* IrFeYSi2 [I-4m2]: DFT (PBEsol) formation energy -1.0 eV per atom
* Al6W2Ti [C222], at 6 gigapascals: r2SCAN meta-GGA lattice constant a 4.817 Å, lattice constant b 8.317 Å, lattice constant c 6.737 Å, density 7.105 g/cm³, mean distance to the nearest neighbour 2.598 Å, shortest distance from Ti to its first shell of neighbours 2.681 Å
* KNaPH [P3m1], -1.5% uniaxial strain along [11-20]: BEEF-vdW hole mass (harmonic mean over directions) 1.136 m_e, energy relative to the unstrained cell 0.642 meV/atom, uniaxial stress, positive in tension -0.527 GPa
* ordered Ba0.5Ca0.5F [R-3m]: PET-MAD-S 1.6 (machine-learned potential) lowest optical phonon at the zone centre (negative if imaginary) 111.0 cm⁻¹
* LiCN [Pnma], +2.4% [001]/[010] shear strain: HSE06 hybrid DFT (remark: doubtful) hole mass (harmonic mean over directions) 4.518 m_e
* Co5Cu3 [R-3m], +0.75% biaxial strain in the (0001) plane: r2SCAN meta-GGA density of states within about 0.2 eV of the Fermi level 0.704 states/eV per atom, spin polarisation near the Fermi level -59.30 %, largest spin moment on one atom 1.912 μB
* In2SrBaSb2 [P-3m1]: PET-MAD-S 1.6 (machine-learned potential) bulk modulus 37 GPa
* CuGaSb [I4mm]: r2SCAN+D3(BJ) density of states within about 0.2 eV of the Fermi level 0.379 states/eV per atom, mean Fermi velocity 9.442 10⁵ m/s
* HgCd2Mg2Te5 [Cm], biaxially strained by +2% in the (001) plane, cell otherwise fixed: DFT-LDA mean electron effective mass 0.08 electron masses
* Zn4PbS5 [I4/mmm]: DFT-LDA (remark: doubtful: it includes the strain energy of another functional's geometry) formation energy -0.5 eV per atom
* FeNi2Pd4Co [P4mm]: DFT (PBEsol) density 10.68 g/cm³, mean distance to the nearest neighbour 2.600 Å, lattice constant a 2.654 Å, lattice constant c 14.52 Å, mean distance from the Fe site to its 12 nearest neighbours 2.641 Å
* Sn2ScN3 [P-3m1]: DFT (PBEsol) formation energy -0.3 eV per atom